First-principles data

Q: What does rev-vdW-DF2//r²SCAN+rVV10 give for Br/Pt(111) with 5.0 Br atoms nm⁻² adsorbed on the originally clean surface (0.80 nm² supercell) (remark: r2SCAN+rVV10 missed its lab check on level shifts; r2SCAN+rVV10's magnetism here may be an artefact)?
A: The work function change relative to the unmodified surface is -0.90 eV.